strontium palladium silicide SrPdSi (space group P63/mmc)
functional: r²SCAN
remark: without LO-TO splitting
highest-frequency Γ mode without LO–TO splitting: 296 cm⁻¹

Cs2PbS2O8 (space group R-3m)
functional: PBEsol
mean clamped-ion dielectric constant: 3.109
n_avg (long-wavelength limit, mean over directions): 1.763
birefringence (ne − no): -0.079

yttrium silver telluride YAgTe2 (space group P-3m1)
functional: r²SCAN
formation energy from the elements: -1.09 eV per atom

Cd5S4Te (space group R3m)
functional: PBEsol
GH: 15.67 GPa
Young's modulus E in the Hill approximation: 42.97 GPa
C11: 78.15 GPa
C12: 47.78 GPa
C13: 39.52 GPa
C33: 88.67 GPa

Sc4Zn3CuSn4 intermetallic (space group Imm2)
functional: HSE06
density of states within about 0.4 eV of the Fermi energy: 0.330 states/eV per atom

copper scandium aluminum telluride CuSc4AlTe8 (space group P-42m)
functional: PET-OMat-S (machine-learned potential)
lowest ω_opt(Γ) (< 0 if imaginary): 12.08 cm⁻¹

Sc2SeP (space group R-3m)
functional: PBEsol
remark: doubtful
out-of-plane (c-axis) ρλ product: 22.98 10⁻¹⁶ Ω m²

K4Pt2S2TeSe (space group Cm)
functional: r²SCAN
remark: doubtful
effective mass of electrons: 0.55 m₀

LiSr2AsO (space group P4/mmm)
functional: B1WC
computed minimum direct band gap: 0.669 eV

BiIn2SbTe6 (space group Pm), +3% biaxial strain in the (001) plane, other dimensions held
functional: r²SCAN+D3(BJ)
mean distance to the closest neighbouring atom: 2.994 Å
minimum first-shell distance around In: 2.912 Å
distance from indium to the furthest atom in its first coordination sphere: 3.227 Å

YSeH (space group P63/mmc)
functional: PBEsol
formation energy from the elements: -1.50 eV per atom

LaCu2GeSi (space group I4mm)
functional: LDA
computed electronic band gap: 0.00 eV

Ni2AuIn intermetallic (space group P4/mmm)
functional: optPBE-vdW
formation energy from the elements: -0.09 eV per atom

palladium tin telluride PdSnTe (space group F-43m)
functional: r²SCAN
formation energy from the elements: -0.29 eV per atom

ScCuSSe (space group C2/m)
functional: SevenNet-l3i5+D3(BJ) (machine-learned potential)
formation energy from the elements: -1.25 eV per atom

2H-NbS2, [11-20] axis strained uniaxially by +1%
functional: rVV10
volume: 19.8 A^3/atom

HgGeS (space group P3m1)
functional: PBEsol
lowest ω_opt(Γ) (< 0 if imaginary): 59.94 cm⁻¹

LaZnInGa2 intermetallic (space group Imm2)
functional: PBEsol
volume: 20.9 A^3/atom

Sc2CS (space group P63/mmc)
functional: LDA
density of states within about 0.2 eV of the Fermi energy: 0.087 states/eV per atom

TaNi2 (space group Fd-3m)
functional: HSE06
density of states within about 0.2 eV of the Fermi energy: 1.230 states/eV per atom

Cs2PbSe2O8 (space group R-3m)
functional: DSH
computed minimum direct band gap: 7.407 eV

Al5P4As (space group I-4m2)
functional: HSE06
computed minimum direct band gap: 2.350 eV

manganese cobalt gold nitride MnCo2AuN (space group P4/mmm), at the lattice parameters of MnCo2CuN
functional: r²SCAN
total magnetic moment per atom: 1.32 μ_B/atom

L10 NiPd (space group P4/mmm)
functional: r²SCAN+rVV10
volume: 12.8 A^3/atom